Simulation summary

amorphous-phase InGaZnO4, O atom (neighbours Ga at 1.95 Å (which has 5 O), In at 2.04 Å (6 O), In at 2.13 Å (6 O)), defect-free, melt-quenched sample 8, broadened by 1 eV, energy scale aligned to the experimental peak of ZnO by r2SCAN with a full core hole (remark: such values missed their lab check; a learned potential made the glass) -> onset of the O K-edge absorption (where the cross-section reaches 0.25 Mb) 531.75 eV, centroid of the O K-edge absorption (over 528 to 548 eV) 538.64 eV, peak energy of the O K-edge absorption (1st of 2 peaks) 533.9 eV, peak energy of the O K-edge absorption (2nd of 2 peaks) 538.2 eV
gaseous Ru(CO)4(PMe3), name: tetracarbonyl(trimethylphosphine)ruthenium by PBE0-D3(BJ)//ωB97X-D3(BJ) (remark: not checked against measurements; the ion is at best metastable) -> anion vertical detachment energy 1.54 eV
SiO2 [P3_121], low-quartz structure, stretched by the same strain along both in-plane axes of (0001), thickness free to change by RPBE -> mean in-plane true stress (at 32% biaxial strain) 44.4 GPa
monoclinic HfO2 [P21/c], interstitial H, net spin 1 μB at charge 0 and 0 μB at charge -1 by DFT (r2SCAN) (remark: one charge is never the lowest (negative U)) -> mass-weighted displacement ΔQ between the charge states (0/-1) 3.58 amu^½ Å, largest displacement of an atom between the charge states (0/-1) 0.52 Å
alpha-Al2O3 [R-3c], Cr on Al's site, charge 0, spin 3/2, about C3 symmetry, nucleus: Cr with 6 O at 1.94 to 1.99 Å, part of the defect and with the most spin by hybrid DFT (HSE06) -> net spin on the atom (in its Voronoi cell) 2.823 electrons, net s spin on the atom (in its PAW sphere) 0.021 electrons, net p spin on the atom (in its PAW sphere) 0.030 electrons, net d spin on the atom (in its PAW sphere) 2.802 electrons
dissociation step *C2H5 → *CH3 + *CH2 on the (100) facet of CoSi terminated by both Co and Si by harmonic transition-state theory on RPBE//rev-vdW-DF2 -> log10 of the forward rate constant in s⁻¹ (200 °C) -1.6, log10 of the forward rate constant in s⁻¹ (300 °C) 0.9, log10 of the forward rate constant in s⁻¹ (400 °C) 2.7, log10 of the backward rate constant in s⁻¹ (300 °C, per site at unit coverages) 3.3
clean Mo(110), reaction Mo(PhEt)2 → C16H19Mo* + H* (by C-H scission; Mo(PhEt)2 = bis(ethylbenzene)molybdenum), 1.12 nm² supercell, gas pressure 10 Pa by transition-state theory on optB88-vdW//r2SCAN+rVV10 (remark: r2SCAN+rVV10 missed its lab check on sticking probabilities; a lower path may exist; crowded by its periodic images) -> log10 of the reverse rate constant in s⁻¹ (250 °C) 0.6
bare TiN(100), surface Ti atom (bonded to 5 N, and to 2 C of the adsorbate; 0.1 Å below the adsorbate-free surface's top heavy atom) beside intact adsorbed thiophene, coverage 0.86 per nm² by r2SCAN ΔSCF on r2SCAN+rVV10 geometries (remark: its lab check passed, but had no case like this) -> core-level Ti 2p3/2 binding-energy shift (relative to the substrate's own line) 0.16 eV, initial-state part of the Ti 2p3/2 shift (relative to the substrate's own line) 0.23 eV, final-state (screening) part of the Ti 2p3/2 shift (relative to the substrate's own line) -0.07 eV
Co grown pseudomorphically on clean TiN(111) with Ti termination by RPBE (remark: the same calculation in r2SCAN+rVV10 missed its lab check on wetting; the slab's magnetism may be an artefact) -> energy per atom to add monolayer 1 from the unstrained bulk metal (negative if it wets) 0.07 eV, energy per atom to add monolayer 2 from the unstrained bulk metal 0.52 eV, energy per atom to add monolayer 3 from the unstrained bulk metal 0.44 eV, change in surface energy from the first monolayer, against the bulk metal 0.14 J/m², binding energy per atom of the first monolayer against free atoms (positive if bound) 4.28 eV
clean Ru(0001), reaction [CH3O3S]* + Ru(tmm)(CO)3 → [CH3O3S]Ru(tmm)(CO)2* + CO (Ru(tmm)(CO)3 = tricarbonyl(trimethylenemethane)ruthenium) at a full inhibitor layer of methanesulfonic acid (bound by MeSO3H → CH3SO3* + ½ H2; 5.7 per nm²), 1.57 nm² supercell, gas pressure 10 Pa by transition-state theory on rev-vdW-DF2//r2SCAN+rVV10 (remark: not checked against measurements; a product has no bond to the surface, and might desorb; an unconfirmed saddle; with estimated vibrations) -> log10 of the reverse rate constant in s⁻¹ (250 °C) 2.0
isolated Cu adatom on strained Rh(111) (in-plane ε_xx = ε_yy = −1.5%) by r2SCAN+rVV10 (remark: not checked against measurements; the slab's magnetism may be an artefact) -> hopping diffusion barrier in the easiest direction 0.116 eV
B substituting for Si at the (011) twin boundary in C54 TiSi2, solute loading 0.88 atoms nm⁻², a the shortest axis, c the longest by r2SCAN + Landauer transport (remark: this method missed its lab check on pure metals' clean boundaries; may not be converged) -> specific resistance added to the clean boundary's -0.014 fΩ m², specific resistance 0.813 fΩ m², mean electron reflection probability 33.2 %, Landauer conductance per area 0.4084 ×10¹⁵ S/m²
diamond cubic Si, boron–vacancy pair (BSi–VSi), charge 0, spin 1/2, about Cs symmetry, nucleus: B with 3 Si at 2.03 to 2.04 Å, part of the defect, 4.37 Å from the atom with the most spin by r2SCAN on HSE06 geometries -> quadrupole coupling eQVzz/h of ¹¹B 4.03 MHz, net spin on the atom (in its Voronoi cell) 0.006 electrons
Cl on O's site in a stack of monoclinic HfO2(010) between TiN(001) electrodes, 10.3 Å from the electrode's outer plane at interface 1, in the monoclinic HfO2, at a site bonded to 3 Hf, 9.4×10¹³ per cm² by LAK (remark: one site in one model; not checked against measurements) -> formation energy at the electrode's Fermi level (against Cl2 molecules and O2 molecules) 6.24 eV
amorphous multicomponent oxide with In, Ga and Zn cations in a mole ratio of 3:1:1, In atom (bonded to 6 O; 3.22 Å from the defect) at interstitial H (charge +1; as a hydroxyl; nearest metals In at 2.6 Å, In at 2.6 Å, In at 2.8 Å, In at 2.9 Å and In at 3.1 Å) by DFT (r2SCAN) (remark: not checked against measurements; a learned potential made the glass; without the cell's charged background, about 0.2 eV higher per unit of positive charge; with the core hole its sign may differ) -> initial-state In 1s binding-energy shift (relative to its element's mean in the defect-free film) -0.23 eV, initial-state In 1s binding-energy shift (relative to the same atom without the defect) 0.14 eV
antimony-doped SiGe (F-43m) with a dopant concentration of 8.7×10²⁰ atoms/cm³ (3.7% of the silicon replaced), ordered alloy, neutral dopants in a periodic supercell, undoped r2SCAN lattice parameters, without SOC by HSE06 on r2SCAN geometries (remark: not checked against measurements) -> Fermi level above the conduction band edge 0.269 eV
Ti2CN [I4_1/amd], vacancy-assisted silicon migration, atomically ordered alloy, impurity substituting for titanium and paired with a vacant titanium site by DFT (r2SCAN) (remark: not checked against measurements; activation energies built on it missed their lab check) -> migration barrier (along [100]) 4.01 eV, upper bound on the migration barrier (in all three dimensions) 4.04 eV, top of the highest hop in which the guest moves (above the lowest guest-vacancy pair) 1.52 eV
β-Si3N4, substitutional indium on the silicon site (InSi), orientationally averaged, 1×10²⁰ cm⁻³ defects in the -3 charge state, In displaced on relaxation into an interstitial–vacancy-like pair, without phonon–carrier scattering by r2SCAN + T-matrix and Boltzmann transport (remark: this method missed its lab check on dopants that give free carriers; the defect's scattering is probably a little low; this method makes the pure crystal's conductivity far too high) -> lattice thermal conductivity at 300 K (with only the defect's force-constant change) 87.1 W/(m K)
polar orthorhombic (Pca21) HfO2 with Ti on 6.25% of the cation sites, (001) film at +2% biaxial strain, one quasi-random Hf30Ti2O64 cell, single domain, axis 1 the long one and 3 along the polarization as counted from fluorite by DFT (PBEsol) (remark: not checked against measurements) -> elastic constant C44 81 GPa, elastic constant C55 59 GPa, elastic constant C66 102 GPa